Calculated properties

DFT-PBE predicts that a slab cut parallel to the (110) plane of Co (film thickness ~9 Å) has an E_vac − E_F of 4.47 eV.
PBE+rVV10L gives a sheet of HgSiCSe (space group R3m) (4 layers) an E_vac − E_F of 4.10 eV.
DFT-PBE gives the (100) MoWGe2Si2 surface (space group Cmmm) (slab thickness = 7.0 Å) an E_vac − E_F of 4.31 eV.
Measurements on Zr (α, P63/mmc) find a work function of 4.05 eV. DFT-r2SCAN predicts that the (111) Zr surface (space group Fm-3m) (slab thickness = 12.9 Å) has an E_vac − E_F of 4.30 eV.
DFT-r2SCAN gives the (110) surface of HfTiN2 (space group P4/mmm) (6.5 Å film) an E_vac − E_F of 2.19 eV.
DFT-PBE predicts that the (11-20) hexagonal MoP surface (slab thickness = 6.4 Å) has an E_vac − E_F of 4.53 eV.
rev-vdW-DF2 gives the (001) NiPdSi2 surface (space group P21/m) (slab thickness = 11.7 Å) an E_vac − E_F of 4.75 eV.
PBEsol+D3(BJ) predicts that a slab cut parallel to the (111) plane of ZnLi (thickness ≈ 11 Å, Cd substituted for the outermost Li) has an E_vac − E_F of 4.02 eV.
As measured, MoN (phase not stated) has a work function of 5.33 eV (capacitor top electrode material). DFT-r2SCAN gives the (10-10) MoN surface (space group P63/mmc) (slab thickness = 4.9 Å) an E_vac − E_F of 4.49 eV.
PBE+D3(BJ) gives a free-standing 2D crystal of HfSeTe (space group P3m1) (3-layer stack) (remark: doubtful) an E_vac − E_F of 4.85 eV.
DFT-PBE gives the (100) TaTiSi2 surface (space group Immm) (slab thickness = 7.1 Å) an E_vac − E_F of 4.04 eV.
DFT-PBE predicts that the (110) FeMnNi2 surface (space group P4/mmm) (slab thickness = 5.6 Å) has an E_vac − E_F of 4.42 eV.
r2SCAN+rVV10 gives the (110) surface of HfTiGe2Si2 (space group F222) (4.3 Å film) an E_vac − E_F of 4.16 eV.
r2SCAN+rVV10 predicts that the (001) CuAl2 surface (space group C2/m) (slab thickness = 4.5 Å) has an E_vac − E_F of 4.42 eV.
DFT (LDA) predicts that the (001) surface of ZrTi2N3 (space group Immm) (18.6 Å film) has an E_vac − E_F of 3.74 eV.
DFT (LDA) predicts that the (100) NbW surface (space group Cmmm) (slab thickness = 6.4 Å) has an E_vac − E_F of 4.16 eV.
As measured, CoSi (P213) has a work function of 4.87 eV (polycrystal). WC gives the (001) B20 CoSi surface (slab thickness = 4.4 Å) an E_vac − E_F of 4.49 eV.
DFT-r2SCAN gives the (100) Ni2LaSi2 surface (space group I4/mmm) (slab thickness = 6.1 Å) an E_vac − E_F of 3.78 eV.
DFT-PBEsol gives the (100) MnP-type PdGe surface (slab thickness = 8.6 Å) an E_vac − E_F of 4.67 eV.
DFT-r2SCAN predicts that the (110) surface of CsCl-type LaZn (space group Pm-3m) (13.3 Å film) has an E_vac − E_F of 3.08 eV.
DFT-PBEsol predicts that the (11-20) TiZrN2 surface (space group R-3m) (slab thickness = 7.8 Å) has an E_vac − E_F of 2.82 eV.
DFT-PBE gives the (001) surface of rock-salt LaP (space group Fm-3m) (18.1 Å film) an E_vac − E_F of 3.73 eV.
DFT-PBEsol predicts that a slab cut parallel to the (110) plane of InPd (film thickness ~14 Å) has an E_vac − E_F of 4.62 eV.
DFT-PBEsol gives the (10-10) LiC6 surface (space group P6/mmm) (slab thickness = 3.7 Å) an E_vac − E_F of 6.23 eV.